Q: What does DFT-r2SCAN give for V2IrO6 (space group P42/mnm, No. 136)?
A: The net magnetization is 0.1 μB per atom.

Task: estimate the Boltzmann equation in r2SCAN result for ZnBe4Te5 (space group I-4m2) (temperature: 300).
Answer: directionally averaged lattice contribution to the thermal conductivity at 300 K (DFT, r2SCAN) 24.2 W/m·K, lowest directional κ_L at 300 K (r2SCAN, phonon BTE) 14.13 W/m·K, lattice thermal conductivity anisotropy ratio κ_max/κ_min at 300 K (BTE, r2SCAN) 2.07, r2SCAN BTE mode-averaged phonon linewidth normalized by frequency at 300 K 0.44 % and relative coherence contribution to the lattice thermal conductivity at 300 K (BTE, r2SCAN) 0.40 %

Task: estimate the DFT-r2SCAN result for BiSc2Se (space group R-3m, No. 166).
Answer: average volume per atom 24 Å^3/atom

Task: estimate the DFT-r2SCAN result for TiRe4N3 (space group P63/mmc).
Answer: net magnetization 0.0 μB per atom

Q: What does DFT-PBEsol give for the (110) Al3Si surface (space group Pm-3m, No. 221)?
A: The electron work function is 4.2 eV.

Task: estimate the DFT-r2SCAN result for PrCaSe2 (space group P4/mmm, No. 123).
Answer: theoretical density 5.25 g/cm³, formation energy ΔE_cp relative to the most competing phases 31 meV atom⁻¹ and D(E_F) 0.29 per eV per atom

Q: What does DFT-HSE06 give for Rb4CsGeAs3 (space group Pnma, No. 62)?
A: The ΔE_f is -0.4 eV atom⁻¹.

Q: What does r2SCAN+rVV10 give for PtCaTe2Cl2 (space group P-3m1, No. 164)?
A: The shear modulus is 15 GPa and the elastic modulus (E) is 37 GPa.

Q: What does DFT-r2SCAN give for BeNi3B2 (space group Fmm2, No. 42)?
A: The average volume per atom is 8 Å^3/atom.

Q: What does r2SCAN+rVV10 with independent particles and HSE06's gap, at 589 nm give for NbO2Br (space group Pnma, No. 62)?
A: The birefringence at 589 nm (if below the direct band gap) is 0.077 and the refractive index at 589 nm (for photon energies below the direct gap) is 2.43.

Q: What does DFT-r2SCAN give for Mn4RbO8 (space group C2/m, No. 12)?
A: The calculated band gap E_g is 0.0 eV.

Task: estimate the DFT-r2SCAN result for Ti5C4H (space group C2/m, No. 12).
Answer: theoretical density 4.73 g/cm³, formation energy ΔE_cp relative to the most competing phases 10 meV atom⁻¹, E_coh 6.57 eV atom⁻¹ and D(E_F) 0.32 per eV per atom

Task: estimate the r2SCAN+U result for MnCd3O4 (space group Cmmm, No. 65).
Answer: average volume per atom 13 Å^3/atom

Q: What does r2SCAN+DMFT at 600 K with no U on the anions give for MoKO2 (space group R-3m, No. 166) (double counting: following, bands: r2scan, kelvin: 600, wavelength: 633)?
A: The reflectivity at 633 nm (DMFT) is 16 %, the optical absorption coefficient α at λ = 633 nm (DMFT) is 7.5 per μm, the photon energy at which an insulator's DMFT absorption coefficient reaches 5 μm⁻¹ is 1.2 eV and the solar-weighted absorptance of a 200 nm layer from dynamical mean-field theory is 65 %.

Q: What does DFT-r2SCAN give for InTi3N (space group Cmcm, No. 63)?
A: The ΔE_f is -1.0 eV atom⁻¹.

Task: estimate the r2SCAN+rVV10 result for Na3Se4 (space group Pm, No. 6).
Answer: ΔE_f -0.8 eV atom⁻¹